Simulation summary

compound, symmetry, case, functional, volume [Å³ per atom]
thallous nitrite (TlNO2), #152, (0001)-plane biaxial strain: +2.4%, HSE06 hybrid DFT, 18.0